DFT results

crystal, space group, system, functional, remark, result
the aqueous cleavage of the Si-O bond of Si(NH2)2(OH)-OSiH3 (a cluster model of silicon oxynitride) by H3PO4, -, "3 further explicit waters, etchant at 1 mol/L, associative path", ωB97M-V/SMD//B3LYP-D4, this method missed its lab check, electronic energy of the reactant complex relative to the separated reactants -82.2 kJ/mol; electronic energy of the first transition state relative to the separated reactants (Si-O forms and 3 H transfers) -68.0 kJ/mol; electronic energy of the first intermediate relative to the separated reactants (adduct) -116.7 kJ/mol; electronic energy of the second transition state relative to the separated reactants (2 H transfers) -84.9 kJ/mol; electronic energy of the second intermediate relative to the separated reactants (adduct) -146.9 kJ/mol; electronic energy of the third transition state relative to the separated reactants (Si-O forms) -119.8 kJ/mol
reaction Al(hfac)I* → AlI* + hfac* on Al-terminated θ-CuAl2(001), -, hfac: hexafluoroacetylacetonate, harmonic transition-state theory on optB88-vdW//rev-vdW-DF2, the same calculation in rev-vdW-DF2 missed its lab check on barriers; the surface itself rearranges; the saddle has no imaginary mode on a rigid slab, "log10 of the backward rate constant in s⁻¹ (300 °C, per site at unit coverages) 7.8"
4H-SiC, -, "Cl_C, 4H polytype, charge +2, spin 1/2, on the hexagonal site of C, about Cs symmetry, nucleus: Si with 3 C at 1.83 Å, 1 Cl at 2.50 Å and 3 Si at 2.62 to 2.63 Å, with the most spin", DD-PBE0 on HSE06 geometries, -, net spin on the atom (in its Voronoi cell) 0.297 electrons
gaseous Pt(C5Me5)2, -, -, ωB97M-V//PBE0-D3(BJ), -, ground-state spin multiplicity 1
Sc-doped antipolar orthorhombic Pbca Hf₀.₅Zr₀.₅O₂ with 6.25% Sc on the cation sites and 1.56% charge-compensating O vacancies on the O sites, -, "film constrained in plane to the (111) net of the polar phase, biaxially strained by -1%, own lowest-energy orientation, alloy modeled by one Hf₁₅Zr₁₅Sc₂O₆₃ SQS", r2SCAN, not checked against measurements, energy relative to the polar Pca21 film -12.8 meV per formula unit
gas-phase ion-pair formation e⁻ + ZnMe2(PMe3) → ZnMe(PMe3)⁺ + CH3⁻ + e⁻, -, -, ωB97M-V//ωB97X-D3(BJ), not checked against measurements, thermochemical threshold energy at 0 K 7.49 eV
β-Si₃N₄, -, "P_N, N sublattice position coordinated by 3 Si atoms, mean separation 1.74 Å, total spin magnetization 1 μB (charge state -1), 0 μB (charge state -2), metastable state of the -1 defect", r²SCAN + one-dimensional multiphonon theory with HSE06 coupling, "one charge is never the lowest (negative U); depends on where the coupling is taken; such values missed their lab check badly, and real capture can be far faster", direct multiphonon capture cross-section at 300 K (electron capture at charge -1) 3.3e-18 cm²
"TiN/o-Hf₀.₅Zr₀.₅O₂/TiN stack in short circuit ((001)-oriented Pca2_1 film, Ti-terminated (111) electrodes)", -, "8 cation planes thick, ordered alloy, rock-salt TiN strained to fit the film, abrupt single-domain model, polarization counted from cubic fluorite, with 1/6 O removed for each outermost cation at its top interface", r²SCAN+rVV10, "not checked against measurements; a band edge is near the Fermi level in r2SCAN+rVV10, so carriers may spill into the film; such voltages were far off in lab checks, mostly with the wrong sign", "built-in voltage (top electron barrier minus bottom, at zero displacement field) -0.13 V"
clean Ru(0001) surface, -, "reaction Ta(NMe2)5 → C10H29N5Ta* + H* (by C-H scission; Ta(NMe2)5 = pentakis(dimethylamido)tantalum) at a full inhibitor layer of acetylacetone (enol) (bound by Hacac → C5H7O2* + ½ H2; 2.5 per nm²), less one molecule per cell,, 1.57 nm² surface unit cell", optB88-vdW//r²SCAN+rVV10, not checked against measurements, "transition-state energy (relative to the separated reactants) -0.27 eV; activation barrier (from the adsorbed state) 1.00 eV; shift of the transition-state energy by the inhibitor (inhibited less uninhibited surface, each at its best site) 1.04 eV"
clean W(110) surface, -, "reaction ZrCl4 → ZrCl3* + Cl* at a full inhibitor layer of butanethiol (bound by BuSH → C4H9* + S* + ½ H2; 2.7 per nm²), supercell area 1.48 nm², p_gas = 10 Pa", transition-state theory on rev-vdW-DF2//r²SCAN+rVV10, "not checked against measurements; from a constrained structure, not a true saddle; the inhibitors move aside, over an unknown barrier; the product can fall back, so it assumes a further step that takes 1 s; the top may be a constrained point on the way into the layer; with estimated vibrations", "log10 of the net rate per site in s⁻¹, ignoring competing reactions (150 °C) -5.5; log10 of the net rate per site in s⁻¹, ignoring competing reactions (250 °C) -7.1; log10 of the net rate per site in s⁻¹, ignoring competing reactions (350 °C) -8.1"
P-substituted Rh(100) (one host atom replaced in the top layer), -, -, rev-vdW-DF2, this method missed its lab check on pure metals, "substitution energy (P taken from gaseous PH3 minus 3/2 H2, Rh returned to solid Rh) -1.88 eV; segregation energy (from the like site 3.7 Å deep, negative if this site is favored) -1.51 eV"
bare Ta(110) surface, -, "ordered monolayer of the carboxylic acid C5H10O2 (R-COOH → RCOO* + ½ H2, R = butyl), surface density 4.35 molecules per nm², 1 in each cell", optB88-vdW on rev-vdW-DF2 geometries, "this kind of calculation missed its lab check; such changes were mostly too negative; noisy by about 0.05 eV; a carboxylate has bent over, and binds through its carbon too", change in work function on coating -1.54 eV
rutile-type TiO₂ with 2 substitutional Ga on the Ti sublattice and 1 vacancy on the O sublattice per 8-formula-unit cell, -, "(101) film commensurately strained to a SnO₂ substrate, minimum-energy configuration among those examined, P1, ideal rutile crystal axes, single domain, 0 K, all strains held constant", PBEsol, "the same calculation in r2SCAN+rVV10 missed its lab check; for one orientation of the dopants; the cell is polar, so this may be a frozen ferroelectric's response; undoped rutile TiO2 comes out much too soft", "permittivity between fields of ±1 MV/cm (normal to the film) 54.9; polarization induced by 1 MV/cm (normal to the film, in the stiffer sense) 4.47 μC/cm²; energy density stored at 1 MV/cm (normal to the film, in the stiffer sense) 2.19 J/cm³"
AlN in the wurtzite structure with 2.08% C and 2.08% O anion substitution, -, Al₄₈CN₄₆O cell at its equilibrium lattice parameters, r2SCAN, the same calculation in r2SCAN+rVV10 missed its lab check, electromechanical coupling kt² 5.3 %
surface-bound CH₃O layer on (010)-oriented ScSi with scandium–silicon termination (unit cell with c < a < b), -, 1.16 nm² surface supercell, rev-vdW-DF2, "not checked against measurements; the surface itself rearranges; the program warned about an electronic state; may be far too high, as forms that rebuild the surface were set aside", "mean formation energy per adsorbate (10.3 per nm², against CH4(g), H2O(g) and H2(g)) -0.26 eV; mean formation energy per adsorbate (12.0 per nm², against CH4(g), H2O(g) and H2(g)) 0.06 eV"
rearranged F-containing amorphous Al₂O₃ after adsorption of 0.9 HF/nm², -, surface unit cell of 1.11 nm², r²SCAN+rVV10, "a rebuilt layer, which a real surface needn't reach; from a provisional projection; one patch of a glass that a learned potential made", mean ICOHP of the intact back bonds to O before the modification (surface Al bonded to 1 F of the added atoms) -5.50 eV; mean ICOHP of the intact back bonds to O after the modification (surface Al bonded to 1 F of the added atoms) -5.39 eV
gaseous MgCp(NCO), -, name: (cyclopentadienyl)(isocyanato)magnesium, binary-encounter-Bethe (BEB) theory on Hartree-Fock orbitals with an ωB97M-V threshold, not checked against measurements, total electron-impact ionization cross section at 10 eV 0.221 Å²; total electron-impact ionization cross section at 12 eV 1.08 Å²; total electron-impact ionization cross section at 15 eV 2.50 Å²; total electron-impact ionization cross section at 20 eV 5.69 Å²; total electron-impact ionization cross section at 30 eV 10.9 Å²; total electron-impact ionization cross section at 50 eV 15.4 Å²
cubic TiC, -, "(110) single crystal, transport along [11̄0], fully diffuse surface scattering (p = 0)", r²SCAN + a Boltzmann size-effect model, not checked against measurements; its bulk resistivity comes from a calculation that missed its lab check, square-wire resistivity at 295 K (5 nm wide) 59.1 μΩ cm; square-wire resistivity at 295 K (10 nm wide) 35.6 μΩ cm; square-wire resistivity at 295 K (20 nm wide) 23.4 μΩ cm
HF-induced Si–C bond scission in Si(CH₃)₃–CH₃ (low-k OSG cluster model) in water, -, "direct mechanism with no adduct intermediate, 3 additional explicit waters, etchant concentration 1 mol/L", PBE0-D3(BJ)/SMD//B3LYP-D4, this method missed its lab check, "Gibbs energy of the reactant complex relative to the separated reactants (25 °C) 25.9 kJ/mol; Gibbs energy of the first transition state relative to the separated reactants (H transfer, 25 °C) 158.9 kJ/mol; Gibbs energy of the intermediate relative to the separated reactants (with the bond whole, 25 °C) 152.5 kJ/mol; Gibbs energy of the second transition state relative to the separated reactants (Si-F forms and Si-C breaks, 25 °C) 161.6 kJ/mol; Gibbs energy of the product complex relative to the separated reactants (25 °C) -79.6 kJ/mol"
"hydroxylated ZrO₂(1̄11) in the monoclinic phase, with 4.5 bridging OH/nm²", -, "tetrakis(dimethylamido)zirconium adsorbed on a full inhibitor layer of acetic acid (bound by AcOH + OH* → C2H3O2* + H2O; 4.5 per nm²), less one molecule per cell,, 1.33 nm² surface unit cell", r²SCAN+rVV10, not checked against measurements, molecular adsorption energy (negative if bound) -1.13 eV
the gas-phase dissociative electron attachment e⁻ + RhCp(thf) → Rh(thf)⁻ (as loosely held pieces) + Cp, -, thf: tetrahydrofuran, B2GP-PLYP-D3(BJ)//ωB97X-D3(BJ), not checked against measurements, thermochemical threshold energy at 0 K 2.80 eV
vapor-phase conversion of Ni(PF₃)₃ into NiH(SiHCl₂)(PF₃)₃ via SiH₂Cl₂ oxidative addition, -, -, collision-limit rate theory on ωB97M-V//ωB97X-D3(BJ), "this method missed its lab check on rates; no saddle was found, and the real rate may be far lower; may be far slower at low pressure; the bond is only partly broken in the product", "log10 of an upper bound on the reaction probability per collision (300 °C, high-pressure limit) -0.3; log10 of an upper bound on the reaction probability per collision (400 °C, high-pressure limit) -0.9"
Si₀.₅Ge₀.₅(100)-2×1 capped with one F per dimer atom, -, "etch step (*Ge)(*Si)SiF2 + F(g) → (*Ge)SiF3 + *Si• (F• breaking the Si-Si back bond; once the site has reacted with 1 F2), initial bond lengths of one Si at the site: Si–F 1.59 and 1.59 Å, Si–Si 2.34 Å, Si–Ge 2.38 Å, 1.22 nm² surface cell", RPBE//r²SCAN+rVV10, not checked against measurements; one random arrangement of the alloy; the path was followed in a higher electronic state, reaction energy (from the separated reactants to the product) -3.65 eV
clean CoSi₂(111) surface with Si–Co–Si trilayer termination, -, "N atom (bonded to 2 C and Hf) of intact adsorbed Hf(NMe2)4, coverage 0.91 × 10¹⁴ cm⁻²", r²SCAN on r²SCAN+rVV10 geometries, the hole is probably overscreened in this small cell, "Bader charge of N (with the core hole, counting its charge) -1.18 e; adsorbate's gain of Bader electrons with the core hole (which overstates the charge transfer) 0.67"
alpha-quartz SiO₂, -, "Al_Si, charge +1, spin 1, about C2 symmetry, nucleus: O with 2 Si at 1.59 to 1.63 Å, 2.54 Å from the atom with the most spin, mean of 2 alike", r²SCAN on HSE06 geometries, "HSE06, which gave the structure, may spread the hole too far; in a test radical the isotropic part was over 25% off the all-electron value", isotropic ¹⁷O hyperfine coupling a -6.62 MHz; axial ¹⁷O hyperfine coupling b (A∥ = a + 2b) -7.34 MHz
ordered Mg₀.₅Cd₀.₅Ag, No. 225, geometry optimized at the r²SCAN level, PBEsol, -, product ρλ of resistivity and mean free path (constant mean free path) 9.34 ×10⁻¹⁶ Ω m²
AbC AcB-stacked antiparallel bilayer PtSe₂, -, "stacking listed bottom to top, anions in uppercase, under an out-of-plane electric field D/ε0, positive pointing up, fixed atomic positions", rev-vdW-DF2, not checked against measurements, out-of-plane electronic polarizability per area over ε0 (slope of the potential step against the field) 10.16 Å
elementary step cyclo[C(CHCH₂)CHCH(O)CHCHCH]* + O* -> cyclo[C(CCH₂)CHCH(O)CHCHCH]* + OH* on the Mo(111) surface, -, -, rev-vdW-DF2, not checked against measurements, reaction energy (each species adsorbed separately) 0.69 eV
the reaction dmap* → CH3N(CH2)CH2CH(CH3)O* + H* on δ-Ni2Si(100), -, dmap: 1-dimethylamino-2-propoxide, non-spin-polarized r²SCAN+rVV10//rev-vdW-DF2 in VASP, the same calculation in rev-vdW-DF2 missed its lab check; these minima needn't be the lowest, forward barrier from the local minimum just before the transition state 1.084 eV; reverse barrier from the local minimum just after the transition state 0.274 eV
amorphous SiO2 on amorphous InGaZnO4 (model 2), -, added F atom (bonded to 1 Zn at 1.96 Å and 1 Ga at 2.07 Å with an angle of 107°; 2.2 Å into the amorphous InGaZnO4 from the interface) at an O vacancy with added 2 F (charge 0; 1.5 Å into the amorphous InGaZnO4 from the interface) in a stack, HSE06, one small model of the interface; includes a wider rearrangement of the stack, intrinsic-atomic-orbital (IAO) charge of F (ground state) -0.62 e
gaseous TiCl3(OSiH3), -, name: trichloro(siloxo)titanium, B2GP-PLYP-D3(BJ)//ωB97X-D3(BJ), not checked against measurements, vertical ionization energy 11.26 eV; vertical electron affinity 1.54 eV; adiabatic electron affinity 2.25 eV; anion vertical detachment energy 2.85 eV
Si₄O₅N₂ film on the Si(001) substrate, -, O atom (bonded to 2 Si at 1.62 to 1.63 Å with an angle of 125°; 5.4 Å into the amorphous Si4O5N2 from the interface) in a stack, PBEsol ΔSCF on HSE06 geometries, atoms' shifts narrowly missed their lab check; one small model of the interface, core-level O 1s binding-energy shift (relative to the mean line inside the amorphous Si4O5N2) -0.08 eV; initial-state part of the O 1s shift (relative to the mean line inside the amorphous Si4O5N2) -0.11 eV; final-state (screening) part of the O 1s shift (relative to the mean line inside the amorphous Si4O5N2) 0.03 eV